Computed values

When an O atom (bonded to 1 In, 1 Ga and 1 Zn at 1.81 to 2.08 Å) in amorphous InGaZnO4 of low density (5.24 g/cm³) (defect-free, quenched sample 4) is calculated with r2SCAN with semicore states (remark: such values missed their lab check; a learned potential made the glass), the oxygen-17 quadrupolar coupling C_Q is 6.23 MHz.